crystal & space group & system & functional & remark & result \\
\hline
amorphous In-Ga-Zn-O (In:Ga:Zn = 2:1:1) & - & O atom (bonded to 3 In and 1 Ga; 3.38 Å from the defect) at an O vacancy holding one H (charge -1; as H on metal; the missing O was bonded to 3 In and 1 Zn; nearest metals Zn at 1.7 Å, In at 1.9 Å, In at 2.0 Å, In at 2.4 Å and Ga at 3.7 Å) & HSE06 on r2SCAN geometries & such values missed their lab check; a learned potential made the glass; it may ionize in a larger cell; metals trap two of the electrons, and in HSE06 such forms are almost never as stable as charge +1 & ¹⁷O quadrupolar coupling constant C_Q -2.17 MHz \\
gaseous TiCp(OMe) & - & name: (cyclopentadienyl)(methoxo)titanium & binary-encounter-Bethe (BEB) theory on G0W0 levels//ωB97X-D3(BJ) & not checked against measurements & 50 eV total electron ionisation (EI) cross-section 20.5 Å²; 70 eV total electron ionisation (EI) cross-section 21.6 Å²; 100 eV total electron ionisation (EI) cross-section 21.1 Å²; 200 eV total electron ionisation (EI) cross-section 16.9 Å²; 500 eV total electron ionisation (EI) cross-section 9.99 Å²; 1000 eV total electron ionisation (EI) cross-section 6.08 Å² \\
HfO2 & Pca21 & C on O's site next to Y on Hf's site, charge 0, at a 4-fold site of O, C1 symmetry & PBEsol at r2SCAN's lattice & - & length of the defect's C-O bond 1.445 Å \\
anatase (TiO2) & - & migration of the Zn interstitial, path: the lowest for long-range travel, charge +2 & HSE06 & not checked against measurements & lowest principal value of the elastic dipole difference, saddle point minus orientation-averaged ground state (positive = expansive) -6.7 eV; middle principal value of the elastic dipole difference between the transition state and the orientational average of the ground state, positive for expansion 4.2 eV; highest principal value of the activation elastic dipole tensor (saddle point minus orientation-averaged ground state, positive for expansion) 7.0 eV \\
(110)-oriented rutile SnO2 with a bare surface & - & ligand transfer O* + COF2 → O-COF* + F*, which hands F to a top Sn atom (originally bonded to 5 O), in-plane supercell area: 1.29 nm2 & ωB97M-V//r2SCAN+rVV10 & not checked against measurements; a barrierless path may exist; a higher saddle may lie on the way; sensitive to the slab's thickness; the saddle covers only a later part of the step & intrinsic barrier from the adsorbed state 0.89 eV; TS energy relative to separated reactants -0.90 eV \\
α-quartz SiO2 & - & Os_Si, charge +2, spin 1, about C2 symmetry, nucleus: O with 1 Si at 1.72 Å and 1 Os at 1.77 Å, 1.77 Å from the atom with the most spin, mean of 2 alike & PBEsol on HSE06 geometries & the ground state is unsure & a_iso(¹⁷O) -5.67 MHz; ¹⁷O dipolar hyperfine coupling T (A∥ = a_iso + 2T) 7.81 MHz; electric quadrupole interaction constant eQV_zz/h of O-17 -5.30 MHz; site spin magnetisation (Voronoi-cell integration) 0.187 electrons \\
interstitial O near the interface of a-SiO2 on a-InGaZnO4 (interface model 2) & - & in amorphous InGaZnO4, 4.0 Å from interface 2, coordinated by 2 In and 1 Zn in charge state +1 and by 2 In and 1 Zn in charge state -2 & TASK & one site in one model; a metastable level in HSE06; the defect moves or rebonds away from this site; not converged with the cell's size; its depth differs with its charge; the same calculation in HSE06 missed its lab check & 0/-1 CTL referenced to the VBM of amorphous InGaZnO4 1.28 eV \\
isolated slab of 6 cation layers cleaved from bulk rutile GeO2 (P42/mnm) along the (101) plane & - & (2×1) cell, 2 NH3(ads)/46 Å² on each side & r2SCAN+rVV10 & not checked against measurements & avg. bond length of surface O (CN = 3) 1.93 Å; avg. Bader charge of surface O (CN = 3) -1.28 e; average bond length of surface OH bonded to 1 metal atom 1.83 Å; mean QTAIM charge of surface OH with 1 nearest-neighbour cation -0.65 e \\
In-Zn-O in the amorphous phase (In:Zn at. ratio 1:5) & - & O atom (bonded to 1 In and 3 Zn; 2.73 Å from the defect) (the lower in shift of 2 such) at interstitial H (charge -1; as H on metal; nearest metals Zn at 1.6 Å, Zn at 1.9 Å, Zn at 2.1 Å, Zn at 3.0 Å and Zn at 3.1 Å) & r2SCAN & not checked against measurements; a learned potential made the glass; usually not the lowest form at this charge; without the cell's charged background, about 0.2 eV higher per unit of positive charge; with the core hole its sign may differ & O 1s BE shift (initial state only) vs. mean O BE of the defect-free film -0.06 eV; initial-state O 1s core-level binding energy shift relative to the same atom in the defect-free structure -0.30 eV \\
Si vacancy containing added H near the interface of Si3N4 with the (001) face of Si & - & at a depth of 3.8 Å in the Si from interface 1 & HISS & one site in one model; one charge is only metastable; a broken-symmetry spin state; the same calculation in HSE06 missed its lab check & -1/-2 trap level above the silicon valence band edge 1.45 eV \\
amorphous InGaZnO4 surface with 6.9 OH groups per nm² & - & band of the Ga-O stretch of OH bonded to Ga and Mo (one mode per cell) at the reacting site before the step O-MoO2Cl* + H2O → O-MoO2(OH)* + HCl (earlier: MoO2Cl2 binds at O-H and loses Cl as HCl), slab model with a cell area of 1.2 nm² & PBEsol & not checked against measurements; one small patch, and a learned potential made the glass; rough, from few k-points & IR intensity per cell summed over both in-plane directions 100 km/mol \\
GaAs & - & Te_As–Zn_Ga complex, charge 0, atom: As with 1 Zn at 2.41 Å and 3 Ga at 2.43 Å, 2.4 Å from the defect & r2SCAN & - & ground-state q_Bader(As) -0.68 e; shift in the QTAIM atomic charge of As from its value in the defect-free crystal -0.01 e \\